[r2SCAN+rVV10] Pd3S2 (R32), (10-11) surface, 8.7 Å film (remark: doubtful: it includes the strain energy of another functional's geometry): surface energy σ = 0.82 J/m2
[PBEsol] RhNiCu2 (I-4m2), (100) surface, 5.5 Å film: surface energy σ = 2.27 J/m2